{"compound": "tetragonal Y3Au2Zn", "space_group": "No. 123", "method": "HSE06", "cell volume per atom [Å3/atom]": 23.2}
{"compound": "tetragonal Mo2CuRh", "space_group": "No. 139", "method": "PBEsol", "remark": "without LO-TO splitting", "highest-frequency Γ mode without LO–TO splitting [1/cm]": 229}
{"compound": "triclinic C4F12P2", "space_group": "No. 2", "method": "HSE06+D3(BJ)", "remark": "without LO-TO splitting", "highest-frequency Γ mode without LO–TO splitting [1/cm]": 1232}
{"compound": "In3AlAs2Sb2", "space_group": "P3m1", "system": "+2% uniaxial strain along [0001]", "method": "GAM", "remark": "without LO-TO splitting", "highest-frequency Γ mode without LO–TO splitting [1/cm]": 298}
{"compound": "trigonal W3MoSe2Te6", "space_group": "No. 156", "system": "-1.2% uniaxial strain along [1-100]", "method": "r2SCAN+rVV10", "average transverse strain [%]": 0.232}
{"compound": "orthorhombic Sc2AlGa", "space_group": "No. 38", "method": "HSE06", "cell volume per atom [Å3/atom]": 19.9}
{"compound": "orthorhombic Cu2Si", "space_group": "No. 71", "method": "PET-OMAD-S (machine-learned potential)", "bulk modulus K [GPa]": 147}
{"compound": "orthorhombic silicon carbide", "space_group": "No. 44", "system": "-0.8% biaxial strain in the (100) plane", "experiment": "unstrained SiC (3C, F-43m): smallest direct gap = 6.0 eV (298 K)", "method": "HSE06", "calculated lowest direct band-gap energy E_dir [eV]": 2.642}
{"compound": "trigonal InAl3P4", "space_group": "No. 156", "method": "GFN1-xTB (tight binding)", "cell volume per atom [Å3/atom]": 22.7}
{"compound": "TiNiGe", "space_group": "P-6m2", "method": "AM05", "cell volume per atom [Å3/atom]": 13.4}
{"compound": "monoclinic Rb4AuI2Cl", "space_group": "No. 10", "method": "HSE06", "calculated band gap [eV]": 4.06}
{"compound": "Be4IrGa", "space_group": "F-43m", "method": "PBEsol", "E_f [eV atom⁻¹]": -0.43}